| Crystal | Case | Method | IAO charge on Sn [e] | q(citrate), IAO [e] | IAO-derived charge of the aquo ligand [e] | IAO charge on the most positive H [e] |
|---|---|---|---|---|---|---|
| aqueous [Sn(C6H6O7)(H2O)] | distorted seesaw, singlet, ligand bound by 1 alcohol OH and 2 carboxyl O, protonated at carboxyl O and coordinated alcohol O; ligand, in any protonation state: citrate | ωB97M-V/SMD//B3LYP-D4 with no outer waters | 1.18 | -1.31 | 0.13 | 0.433 |